When MgV2O6 (C2/m) is measured, the formation enthalpy is -2202 kJ/mol, or -2.536 eV/atom (298 K). We ran HSE06 on columbite-type MgV2O6 and found that its E_form is -2.5 eV per atom.

We ran r²SCAN on L21 ScNi2Ga and found that its E_form is -0.6 eV per atom.

When LaRhSn (No. 189) is calculated with r²SCAN, the net magnetic moment μ is 0.0 μB/atom.

We ran r²SCAN on TcGaSi (P4/nmm) and found that its cell volume per atom is 13 Å3/atom.

We ran r²SCAN on Hf3SiC (No. 63) and found that its resistivity–mean free path product is 14.7 10⁻¹⁶ Ω m², its resistivity × electron MFP, best axis is 8.8 10⁻¹⁶ Ω m², its ρλ along the worst axis is 23.1 10⁻¹⁶ Ω m² and its transport spin polarization (negative if minority spins dominate) is 0.00 %.

We ran r²SCAN on Ta5Nb2 (No. 139) and found that its E_form is 0.0 eV per atom.

We ran r²SCAN on La5Ge3 (0001) (No. 193) (alternative termination) and found that its workfunction is 2.2 eV.

When hexagonal MnNiGa (P63/mmc) is calculated with r²SCAN, the shear modulus G is 67 GPa and the modulus of elasticity is 174 GPa.

When ScAsTe (102) (No. 62) is calculated with r²SCAN+rVV10 (remark: may be polar), the surface energy γ is 0.8 J m⁻².

When SrZnGe (10-12) (No. 194) is calculated with r²SCAN, the surface energy γ is 0.9 J m⁻².

When TlTbSe2 (No. 166) is calculated with r²SCAN, the interband spacing to the next-higher band at the electron band edge is 0.20 eV, the smallest separation ΔE_min to the next band for near-edge hole states is 0.99 eV, the hole effective mass in the lightest direction is 0.17 m_0, the highest hole effective mass in any crystal direction is 0.44 m_0, the splitting between the spin-up and spin-down valence band maxima is 0.00 eV and the vertical energy spacing from the valence band edge to the next band below is 1.09 eV.

We ran r²SCAN+rVV10 on CuSn15Te16 (No. 160) and found that its net magnetic moment μ is 0.0 μB/atom.

When ZrNbN2 (P4/mmm) is calculated with r²SCAN, the theoretical density is 7.74 g/cc, the E_compound − E_competing phases is 135 meV atom⁻¹, the E_coh is 6.94 eV per atom and the DOS(EF) is 0.44 per eV per atom.

We ran r²SCAN on Be2SnSiP4 (No. 82) and found that its electronic contribution to the dielectric constant from r2SCAN is 9.33.

When C15b MgCu4Sn is calculated with r²SCAN, the E_form is -0.1 eV per atom.

We ran G0W0 from r²SCAN (with r²SCAN's spin-orbit coupling added) on Rb4In2Te5 (No. 2) and found that its theoretical minimum direct band gap (G0W0+SOC) is 2.71 eV and its theoretical G0W0+SOC direct–fundamental gap difference is 0.00 eV.

When GdMg2Rh (130) (No. 63) is calculated with r²SCAN, the workfunction is 3.4 eV.

We ran r²SCAN on L12 TiZn3 and found that its highest magnetic moment on any atom is 0.70 μ_B, its μ0M is 0.00 T, its magnitude of the spin polarisation P at the Fermi energy is 0.00 % and its ferromagnetic stabilization energy relative to the lowest competing magnetic order is -26 meV per magnetic atom.

We ran harmonic phonons (r²SCAN+U, with PBEsol+U's Born charges) on Ba3FeSbO7 (No. 63) and found that its r2SCAN+U frequency of the lowest zone-center optical mode (imaginary reported as negative) is 74 cm-1, its highest zone-centre mode frequency from r²SCAN+U, neglecting LO–TO splitting is 692 cm-1, its minimum phonon frequency over cell-doubling q-points calculated with r2SCAN+U (negative values indicate imaginary modes) is 34 cm-1, its frequency of the most unstable phonon mode from r²SCAN+U (negative, or 0 if all modes are stable) is 0 cm-1, its highest r2SCAN+U phonon frequency is 692 cm-1 and its ⟨ωph⟩ (r2SCAN+U) is 284 cm-1.

We ran r²SCAN+rVV10 on MgCdO2 (No. 166) and found that its average electron effective mass is 0.26 m_0.

We ran the study of adsorption in HSE06+D4 (starting from r²SCAN's structures) on Rh2AlSi2 (01-11) (No. 164) and found that its ΔE_H* (HSE06+D4) is -0.29 eV, its E_ads of CO (HSE06+D4) is -1.05 eV and its HSE06+D4 adsorption energy difference ΔE_H* − ΔE_CO* is 0.76 eV.

When Ca11Fe2N10 (010) (No. 8) is calculated with r²SCAN, the ionization potential is 2.0 eV.

We ran r²SCAN on BaAlSiH (No. 156) and found that its theoretical density is 3.78 g/cc, its E_compound − E_competing phases is -75 meV atom⁻¹ and its E_coh is 3.70 eV per atom.

We ran r²SCAN on CaPdSn (No. 62) and found that its cell volume per atom is 23 Å3/atom.